Simulation summary

amorphous InGaZnO₄ (a-InGaZnO₄), O atom (bonded to 1 In, 1 Ga and 1 Zn; 3.02 Å from the defect) at interstitial H (charge +1; as a hydroxyl; nearest metals Ga at 2.5 Å, In at 2.6 Å, In at 2.8 Å, Zn at 2.8 Å and Ga at 2.8 Å) | r2SCAN (remark: not checked against measurements; a learned potential made the glass; without the cell's charged background, about 0.2 eV higher per unit of positive charge; with the core hole its sign may differ) | O 1s BE shift (initial state only) vs. mean O BE of the defect-free film 0.21 eV | change in the atom's initial-state O 1s binding energy on introducing the defect 0.10 eV